Computed values

* Cs2RbKF4 in P2/m: HSE06+BSE binding energy E_bind of the lowest momentum-direct exciton 1.277 eV, photon energy of the first optically allowed exciton resonance 6.250 eV, refractive index at 589 nm including excitonic effects 1.585
* PbCa3F8 in Pm-3m: HSE06+BSE binding energy E_bind of the lowest momentum-direct exciton 1.449 eV, photon energy of the first optically allowed exciton resonance 5.624 eV, refractive index at 589 nm including excitonic effects 1.681
* NbAlO4 in I-4m2, +2% biaxial strain in the (001) plane: HSE06+BSE binding energy E_bind of the lowest momentum-direct exciton 0.528 eV, photon energy of the first optically allowed exciton resonance 2.773 eV, refractive index at 589 nm including excitonic effects 2.297
* CrRb3O3F3 in R3: HSE06+BSE binding energy E_bind of the lowest momentum-direct exciton 3.793 eV, photon energy of the first optically allowed exciton resonance 2.736 eV